SrAu10Zn2 (space group Fmmm), (111) surface by DFT-r2SCAN -> surface energy 0.9 J/m²
(001) S1 Se2 Zr2 surface (space group C2/m) by DFT-r2SCAN -> surface energy 0.5 J/m²
(10-11) Mg2 Sb2 Sr1 surface (space group P-3m1) by DFT-r2SCAN -> surface energy 0.4 J/m²
(331) pyrochlore Sm2Zr2O7 surface by DFT-r2SCAN -> surface energy 1.3 J/m²
HfMnSi2 (space group Pbam), (100) surface by DFT-r2SCAN -> surface energy 2.0 J/m²
(001) As1 K1 O3 surface (space group P-1) by DFT-r2SCAN -> surface energy 0.1 J/m²
(010) La2 O5 Sc2 surface (space group Imma) by r²SCAN+rVV10 -> surface energy 1.3 J/m²
(010) Ge3 Te4 surface (space group P2_12_12_1) by r²SCAN+rVV10 -> surface energy 0.3 J/m²
(230) Al1 Ga3 N4 surface (space group Pmn2_1) by DFT-r2SCAN -> surface energy 2.1 J/m²
(111) Ca1 Ga2 Pt4 surface (space group I4/mmm) by DFT-r2SCAN -> surface energy 1.0 J/m²
(010) N2 Zr5 surface (space group C2/c) by DFT-PBEsol -> surface energy 2.2 J/m²
(101) Co5 Ga1 Mn4 surface (space group P4/mmm) by DFT-r2SCAN -> surface energy 2.2 J/m²
(10-14) Ge1 Sb4 Se7 surface (space group P-3m1) by r²SCAN+rVV10 -> surface energy 0.3 J/m²
(110) Cu3 Nb1 S2 Te2 surface (space group Cmm2) by DFT-r2SCAN -> surface energy 0.4 J/m²
Y3Se2 (space group R-3m), (01-18) surface by DFT-r2SCAN -> surface energy 0.8 J/m²
(310) Ni1 Sn1 Th1 surface (space group F-43m), non-spin-polarized by DFT-r2SCAN -> surface energy 1.5 J/m²
(001) Al2 Os1 Pd1 surface (space group P4/mmm) by DFT-r2SCAN -> surface energy 2.0 J/m²
(132) Ru3 Si1 V2 surface (space group Cmmm) by DFT-r2SCAN -> surface energy 2.4 J/m²
(10-10) Ba1 Ga4 Pd6 surface (space group P-6m2) by DFT-r2SCAN -> surface energy 1.0 J/m²
(112) Ba1 O5 Si1 Sr2 surface (space group I4/mcm) by DFT-r2SCAN -> surface energy 1.0 J/m²
(001) Dy1 Ge2 Ni1 surface (space group Cmcm), non-spin-polarized by DFT-r2SCAN -> surface energy 1.1 J/m²
(231) Ag4 Se5 Te1 surface (space group I4/m) by DFT-r2SCAN -> surface energy 0.4 J/m²
Be8Cd8Sn16AsP31 (space group P1), (011) surface by DFT-r2SCAN -> surface energy 0.8 J/m²
(001) F2 O2 Sr2 surface (space group C2/m) by DFT-r2SCAN -> surface energy 0.3 J/m²
(010) Al2 La2 Sn1 surface (space group Cmcm) by DFT-r2SCAN -> surface energy 0.6 J/m²
Cu2MoO4 (space group Fddd), (001) surface by DFT-r2SCAN -> surface energy 0.2 J/m²
(112) Ge3 Mg1 Rh4 Sc2 surface (space group P-4m2) by DFT-r2SCAN -> surface energy 1.1 J/m²
(11-20) Se4 Te1 Zn5 surface (space group R3m) by r²SCAN+rVV10 -> surface energy 0.5 J/m²
(331) half-Heusler ZrNiSn surface, non-spin-polarized by DFT-r2SCAN (remark: may be polar) -> surface energy 2.1 J/m²
Ir3Zn5 (space group Cmmm), (110) surface by DFT-r2SCAN -> surface energy 1.6 J/m²
(10-10) Bi5 La3 Mg1 surface (space group P6_3/mcm) by DFT-PBEsol -> surface energy 0.6 J/m²
Cu2ZnGeTeS3 (space group Cm), (20-1) surface by DFT-r2SCAN (remark: may be polar) -> surface energy 0.5 J/m²